Simulation summary

Crystal & Space group & Case & Functional & Remark & E$_{form}$ (E$_F$ at midgap) [eV] \\
\hline
O$_{17}$P$_6$Sr$_2$ & P2$_1$ & Gd$_\text{Sr}$, 2a site at x = 0.19, y = 0, z = 0.38, growth conditions giving the lowest defect formation energy & r²SCAN with HSE06 band edges & - & 1.05 \\
La2MgNiO6 & R-3 & Mg on Ni's site, in the growth that favours it most & r²SCAN with HSE06 band edges & - & 2.26 \\
BaLu$_2$O$_4$ & Pnma & Cl$_\text{O}$, 4c site (0.29, 0.25, 0.85), most favorable growth conditions for this defect & r²SCAN with HSE06 band edges & further charges may be stable & 0.86 \\
K3VO3S & P21/m & Si on V's site, in the growth that favours it most & r²SCAN with HSE06 band edges & - & 0.94 \\
diopside (calcium magnesium metasilicate) & - & N$_\text{O}$, 8f (0.15, 0.02, 0.0), growth conditions giving the lowest defect formation energy & r²SCAN with HSE06 band edges & - & 1.07 \\
AgAsO$_4$Sr & Cmcm & Gd$_\text{Ag}$, reservoirs: phases into which the host would decompose & r²SCAN with HSE06 band edges & - & 2.34 \\
Ge$_2$O$_6$Ti & C2/c & Al$_\text{Ge}$, at the chemical potential limit most favorable to the defect & r²SCAN with HSE06 band edges & - & 1.06 \\
tetragonal scheelite BVO & I4$_1$/a & native vanadium interstitial, at the chemical potential limit most favorable to the defect & r²SCAN with HSE06 band edges & further charges may be stable & 0.06 \\
bixbyite In2O3 & Ia-3 & Hf on In's site, site 24d at 0.28 0 0.25, in the growth that favours it most & r²SCAN with HSE06 band edges & further charges may be stable; Its formation energy is below zero at every Fermi level, so either the crystal takes up this defect in bulk, or a competing phase that would limit it isn't listed & -1.51 \\
Y2ScN3 & P-3m1 & Mn on Sc's site, in the growth that favours it most & r²SCAN with HSE06 band edges & further charges may be stable & 0.76 \\
Ba$_2$LaNbO$_6$ & C2/m & La$_\text{Nb}$, at the chemical potential limit most favorable to the defect & r²SCAN with HSE06 band edges & further charges may be stable & 0.97 \\
AlF3 & Cmcm & Ge on Al's site, site 8d at 0.25 0.25 0, in the growth that favours it most & r²SCAN with HSE06 band edges & further charges may be stable & 0.45 \\